low-density amorphous structure of InGaZnO4 at 4.75 grams per cubic centimetre, O atom (bonded to 2 In, 1 Ga and 1 Zn; 2.51 Å from the defect) at interstitial H (charge +1; as a hydroxyl; nearest metals Zn at 2.3 Å, Zn at 2.4 Å, In at 2.6 Å, Zn at 2.7 Å and Ga at 2.9 Å); r2SCAN (remark: such values missed their lab check; a learned potential made the glass); ¹⁷O QCC (C_Q) -2.87 MHz; quadrupole asymmetry parameter η 0.24
amorphous indium-zinc oxide (1:1 In:Zn), O atom (bonded to 3 In and 1 Zn; 3.49 Å from the defect) (the higher in coupling of 2 such) at an O vacancy (charge 0; the missing O was bonded to 1 In and 3 Zn; nearest metals Zn at 1.5 Å, Zn at 1.7 Å, Zn at 1.7 Å, Zn at 2.7 Å and In at 3.0 Å); r2SCAN (remark: such values missed their lab check; a learned potential made the glass; it may ionize in a larger cell; includes a lasting rearrangement of the glass; the sign means little, as η is near 1); ¹⁷O QCC (C_Q) 2.82 MHz; quadrupole asymmetry parameter η 0.95
amorphous In-Ga-Zn oxide (In:Ga:Zn = 3:1:2), O atom (bonded to 2 In and 2 Zn; 2.68 Å from the defect) at interstitial H (charge +1; as a hydroxyl; nearest metals Zn at 2.3 Å, Zn at 2.3 Å, Zn at 2.5 Å, In at 2.6 Å and In at 2.7 Å); r2SCAN (remark: such values missed their lab check; a learned potential made the glass; the sign means little, as η is near 1); ¹⁷O QCC (C_Q) -1.91 MHz; quadrupole asymmetry parameter η 0.90
amorphous indium-gallium oxide (3:1 In:Ga), O atom (bonded to 3 In and 1 Ga; 3.91 Å from the defect) at an O vacancy (charge +2; the missing O was bonded to 4 In and 1 Ga; nearest metals Ga at 2.2 Å, In at 2.2 Å, In at 2.4 Å, In at 2.5 Å and In at 2.6 Å); LAK on r²SCAN geometries (remark: such values missed their lab check; a learned potential made the glass; includes a lasting rearrangement of the glass; the sign means little, as η is near 1); ¹⁷O QCC (C_Q) 3.13 MHz
amorphous gallium-zinc oxide (1:1 Ga:Zn), O atom (bonded to 1 Ga and 3 Zn; 2.88 Å from the defect) at an O vacancy (charge +2; the missing O was bonded to 1 Ga and 3 Zn; nearest metals Ga at 2.5 Å, Zn at 2.6 Å, Zn at 2.7 Å, Zn at 2.8 Å and Ga at 3.6 Å); r2SCAN (remark: such values missed their lab check; a learned potential made the glass; includes a lasting rearrangement of the glass); ¹⁷O QCC (C_Q) -1.50 MHz; quadrupole asymmetry parameter η 0.82
amorphous phase of In-Ga-Zn-O with 10:1:1 cation stoichiometry, O atom (bonded to 4 In; 3.25 Å from the defect) at an O vacancy holding one H (charge -1; as H on metal; the missing O was bonded to 4 In; nearest metals In at 1.7 Å, In at 1.9 Å, In at 2.2 Å, In at 3.1 Å and In at 3.7 Å); r2SCAN (remark: such values missed their lab check; a learned potential made the glass; it may ionize in a larger cell; metals trap two of the electrons, and in HSE06 such forms are almost never as stable as charge +1); ¹⁷O QCC (C_Q) -1.95 MHz; quadrupole asymmetry parameter η 0.85
amorphous In-Ga-Zn oxide (In:Ga:Zn = 4:1:1), O atom (bonded to 4 In at 2.10 to 2.40 Å), defect-free, quenched sample 3; HSE06 on r²SCAN geometries (remark: such values missed their lab check; a learned potential made the glass; the sign means little, as η is near 1); ¹⁷O QCC (C_Q) -3.05 MHz
amorphous In-Ga-Zn oxide (In:Ga:Zn = 1:3:6), O atom (bonded to 1 In, 1 Ga and 1 Zn; 2.84 Å from the defect) at an O vacancy holding two H (charge +2; as one H on metal and a hydroxyl; the missing O was bonded to 1 Ga and 3 Zn; nearest metals Ga at 1.8 Å, Zn at 2.1 Å, Zn at 2.3 Å, Zn at 2.8 Å and Zn at 3.3 Å); r2SCAN (remark: such values missed their lab check; a learned potential made the glass; the structure isn't a minimum in HSE06); ¹⁷O QCC (C_Q) 5.43 MHz; quadrupole asymmetry parameter η 0.65